Calculated properties

Q: What does r²SCAN give for ScW2B4 (Immm)?
A: The shear modulus of elasticity is 241 GPa and the Young's modulus (Y) is 568 GPa.

Q: What does r²SCAN give for CaNaCsI3Br (#36)?
A: The shear modulus of elasticity is 4 GPa and the Young's modulus (Y) is 12 GPa.